DFT results

trigonal HgBi2 [P-3m1, No. 164], (10-10) surface plane, thickness t = 7.8 Å | hybrid DFT (HSE06) | work function φ 4.2 eV
Sr2CaMg3 [P4/mmm], (110) surface, 11.5 Å film | DFT (LDA) | work function φ 3.0 eV
Hf3TaNb2C6 [C2/m], (010) surface, 4.8 Å film | BEEF-vdW | work function φ 4.0 eV
tetragonal WSi2C3 [I-4m2, No. 119], (100) surface plane, thickness t = 7.8 Å | DFT (PBEsol) | work function φ 5.0 eV
monoclinic Ga2V2O7 [C2/m, No. 12], (010) surface plane, thickness t = 4.3 Å | PBEsol+SOC | work function φ 4.5 eV
tetragonal Sr2NiO3Cl [P4/nmm, No. 129], (100) surface plane, thickness t = 5.7 Å | DFT (LDA) | work function φ 4.3 eV
tetragonal CeCu2Si2 [I4/mmm, No. 139], (100) surface plane, thickness t = 8.1 Å | HISS | work function φ 3.9 eV
Zr4ZnGaC2 [P-6m2], (11-20) surface, 6.6 Å film | DFT (LDA) | work function φ 3.2 eV